| compound | space group | system | expt. | functional | formation energy [eV/atom] |
|---|---|---|---|---|---|
| KBa | P-3m1 | - | - | DFT (r2SCAN) | 0.02 |
| CsAgF6 | R-3 | - | - | r2SCAN+rVV10 | -1.57 |
| GeIr2Se2S | Pc | - | - | r2SCAN+rVV10 | -0.47 |
| Li3PS4 | I-42m | - | - | DFT (r2SCAN) | -1.07 |
| ScMoO4 | C2/m | - | - | DFT (r2SCAN) | -2.81 |
| CaPd2Al2 | I4/mmm | - | - | DFT (r2SCAN) | -0.78 |
| CoAlF6 | R-3 | no spin | - | DFT (r2SCAN) | -2.96 |
| La2ThO4Te | P4/mmm | - | - | DFT (r2SCAN) | -3.62 |
| CaNiGa2 | Cmcm | - | - | DFT (r2SCAN) | -0.53 |
| Tl2CdAs2Te5 | R3m | - | - | r2SCANh | -0.17 |
| cubic perovskite YRh3B | - | - | - | DFT (r2SCAN) | -0.83 |
| RbPaCl6 | R-3 | - | - | r2SCAN+rVV10 | -2.28 |
| VCo3B4 | Pmm2 | - | - | DFT (r2SCAN) | -0.37 |
| strontium gallate | P6322 | - | - | hybrid DFT (HSE06) | -2.23 |
| Sn2Re6Se11 | R-3c | - | - | DFT (r2SCAN) | -0.42 |
| Na2Li3AuO4 | C2/m | - | - | r2SCAN+rVV10 | -1.50 |
| IrBe3 | I4/mmm | - | - | DFT (r2SCAN) | -0.43 |
| HgZnCr2O8 | P-1 | - | - | r2SCAN+rVV10 | -1.54 |
| aluminium oxyfluoride | Pmn21 | - | - | DFT (r2SCAN) | -3.48 |
| CaBe2Ge2 | P-3m1 | - | - | DFT (r2SCAN) | -0.10 |
| AuPF2 | I-42d | - | - | r2SCAN+rVV10 | -1.51 |
| wolframite-type magnesium tungsten oxide | - | - | formation enthalpy -1518.3 kJ/mol (298 K, drop solution calorimetry) | DFT (r2SCAN) | -2.65 |
| Rb3AuPb4H2 | Cm | - | - | r2SCAN+rVV10 | -0.24 |
| PdIn2Sn2 | P4bm | - | - | DFT-PBE | -0.23 |
| Cs2NaScH6 | Fm-3m | - | - | r2SCAN+rVV10 | -0.41 |
| Na2CdSiSe4 | I-4 | - | - | r2SCAN+rVV10 | -0.91 |
| Cs2SnICl3 | Cmc21 | - | - | r2SCAN+rVV10 | -1.73 |
| LiBaAuBiP | P4/nmm | - | - | DFT (r2SCAN) | -0.79 |
| BaMo2P2 | Immm | - | - | DFT (r2SCAN) | -0.79 |
| RbNbPdAs2 | I-4m2 | - | - | DFT (r2SCAN) | -0.68 |
| cesium dibromoiodate(I) | Pbam | - | - | r2SCAN+rVV10 | -1.09 |
| Ba3Al4Ge4 | Immm | - | - | DFT (r2SCAN) | -0.44 |